Computed values

Formula, Space group, Case, Theory, Remark, Result
MoZrN2, "R-3m, #166", (10-10)-plane biaxial strain: -1.5%, DFT-PBE, doubtful, energy relative to the unstrained cell 6.058 meV/atom
HfSi2O6, "C2, #5", (001)-plane biaxial strain: +1.6%, PET-OMAD-S (machine-learned potential), -, "energy relative to the unstrained cell 1.512 meV/atom; mean in-plane stress, positive in tension 1.002 GPa"
Al3InNAs3, "Cm, #8", (001)-plane biaxial strain: +1%, CHGNet 0.3.0 (machine-learned potential), -, "energy relative to the unstrained cell 0.438 meV/atom; mean in-plane stress, positive in tension 0.333 GPa"
ordered WGe0.25Si1.75, "Pm, #6", (001)-plane biaxial strain: +1.6%, MACE-MPA-0 (machine-learned potential), -, "energy relative to the unstrained cell 13.24 meV/atom; mean in-plane stress, positive in tension 9.356 GPa"
PdPt3GeSi3, "Pm, #6", "(001) in-plane biaxial strain of +1.6%, no out-of-plane cell relaxation", PET-MAD-S 1.6 (machine-learned potential), -, "energy relative to the unstrained cell 8.159 meV/atom; mean in-plane stress, positive in tension 5.196 GPa"
Mo3VGe4Si4, "Imm2, #44", (001)-plane biaxial strain: +1.2%, SevenNet-0 (machine-learned potential), -, "energy relative to the unstrained cell 3.511 meV/atom; mean in-plane stress, positive in tension 3.247 GPa"
GaLaBaO4, "I4mm, #107", "+3% strain along the [001] axis, no transverse cell relaxation", MACE-MPA-0+D3(BJ) (machine-learned potential), -, "energy relative to the unstrained cell 4.238 meV/atom; uniaxial stress, positive in tension 1.840 GPa"
Sn3GeSi2N8, Pm, -2.4% biaxial strain in the (001) plane, DFT-PBEsol, -, "energy relative to the unstrained cell 9.657 meV/atom; mean in-plane stress, positive in tension -4.860 GPa"
NiHI, P63/mmc, +0.75% uniaxial strain along [0001], PET-OMAD-S (machine-learned potential), -, "energy relative to the unstrained cell 0.463 meV/atom; uniaxial stress, positive in tension 1.127 GPa"
ordered Ba0.5Sr0.5TiO3, "Amm2, #38", +1.2% [010]/[001] shear strain, MACE-MPA-0 (machine-learned potential), -, energy relative to the unstrained cell 0.125 meV/atom; shear stress 0.267 GPa
Al2CuRu, "Cmmm, #65", (100)-plane biaxial strain: -0.5%, PET-MAD-S 1.6 (machine-learned potential), -, "energy relative to the unstrained cell 0.566 meV/atom; mean in-plane stress, positive in tension -1.379 GPa"
ordered Cd0.5Zn0.5S, "P3m1, #156", -3.6% axial strain in the [0001] direction, Stillinger-Weber (force field), -, "energy relative to the unstrained cell 11.04 meV/atom; uniaxial stress, positive in tension -4.532 GPa"
AgLi2HF2, "P-3m1, #164", (0001)-plane biaxial strain: +3%, DFT-PBEsol, -, "energy relative to the unstrained cell 4.963 meV/atom; mean in-plane stress, positive in tension 3.023 GPa"
BC2N, "P222_1, #17", (010)-plane biaxial strain: -2.4%, DFT-PBE, -, "energy relative to the unstrained cell 21.31 meV/atom; mean in-plane stress, positive in tension -25.05 GPa"
ordered RbCaAs0.5Sb0.5, "P4mm, #99", (001)-plane biaxial strain: +0.5%, DFT (LDA), -, "energy relative to the unstrained cell 0.206 meV/atom; mean in-plane stress, positive in tension 0.184 GPa"
NiCoFe2, "Pmm2, #25", +3.6% [001]/[010] shear strain, SevenNet-0 (machine-learned potential), -, energy relative to the unstrained cell 0.949 meV/atom; shear stress 0.706 GPa
Ti3CN2, "P-3m1, #164", "(0001) in-plane biaxial strain of +1.6%, no out-of-plane cell relaxation", MACE-MPA-0 (machine-learned potential), -, "energy relative to the unstrained cell 9.950 meV/atom; mean in-plane stress, positive in tension 9.848 GPa"
FeRu, P4/mmm, +0.5% uniaxial strain along [100], SevenNet-l3i5 (machine-learned potential), -, "energy relative to the unstrained cell 0.156 meV/atom; uniaxial stress, positive in tension 0.765 GPa"
ordered Zr0.75Ti0.25Zn2, "R3m, #160", +0.75% axial strain in the [0001] direction, CHGNet 0.3.0 (machine-learned potential), -, "energy relative to the unstrained cell 0.167 meV/atom; uniaxial stress, positive in tension 0.416 GPa"
ordered HfS0.4Se1.6, "P-3m1, #164", (0001)-plane biaxial strain: +3%, PBE+D3(BJ), -, "energy relative to the unstrained cell 18.16 meV/atom; mean in-plane stress, positive in tension 3.949 GPa"
AlRhLi2, "F-43m, #216", "+3.6% strain along the [110] axis, no transverse cell relaxation", vdW-DF, doubtful, energy relative to the unstrained cell 7.438 meV/atom
Ni3Pt5, "Cmm2, #35", (100)-plane biaxial strain: +1%, MACE-MPA-0 (machine-learned potential), -, "energy relative to the unstrained cell 3.045 meV/atom; mean in-plane stress, positive in tension 3.438 GPa"
Sb2Te3, "R-3m, #166", +1.5% axial strain in the [11-20] direction, PBE+D3(BJ), -, "energy relative to the unstrained cell 1.094 meV/atom; uniaxial stress, positive in tension 0.747 GPa"
ordered ZnSe0.5Te0.5, "P3m1, #156", "(10-10) in-plane biaxial strain of +2%, no out-of-plane cell relaxation", Stillinger-Weber (force field), -, "energy relative to the unstrained cell 10.46 meV/atom; mean in-plane stress, positive in tension 3.110 GPa"
SnBaF6, "R-3, #148", "(0001) in-plane biaxial strain of +1.5%, no out-of-plane cell relaxation", PET-OMAD-S (machine-learned potential), -, "energy relative to the unstrained cell 1.646 meV/atom; mean in-plane stress, positive in tension 1.110 GPa"
ordered In0.5Ga0.5P0.5Sb0.5, "Pmm2, #25", (001)-plane biaxial strain: -2.4%, PW91, -, "energy relative to the unstrained cell 8.657 meV/atom; mean in-plane stress, positive in tension -2.085 GPa"
In2GaP3, Imm2, -1.6% uniaxial strain along [001], DFT-PBEsol, -, "energy relative to the unstrained cell 1.291 meV/atom; uniaxial stress, positive in tension -1.057 GPa"
Cd3SSeTe, "Imm2, #44", (001)-plane biaxial strain: +1%, PET-OMAD-S (machine-learned potential), -, "energy relative to the unstrained cell 0.843 meV/atom; mean in-plane stress, positive in tension 0.475 GPa"
VLaO3, "R-3c, #167", +4.5% [11-20]/[1-100] shear strain, MACE-MPA-0 (machine-learned potential), "doubtful: the cells may differ in a second way, such as a distortion that only some of them made, so their differences needn't come from the stated change", energy relative to the unstrained cell 1.735 meV/atom; shear stress 2.380 GPa
CdHgSe2, P-4m2, -3% biaxial strain in the (001) plane, Stillinger-Weber (force field), -, "energy relative to the unstrained cell 12.86 meV/atom; mean in-plane stress, positive in tension -2.525 GPa"
Rb2SiF6, "Fm-3m, #225", -0.5% axial strain in the [111] direction, DFT-PBEsol, -, "energy relative to the unstrained cell 0.039 meV/atom; uniaxial stress, positive in tension -0.085 GPa"
AlGa6As6Sb, "Cm, #8", (001)-plane biaxial strain: +1.6%, PET-OMat-S (machine-learned potential), -, "energy relative to the unstrained cell 4.370 meV/atom; mean in-plane stress, positive in tension 1.724 GPa"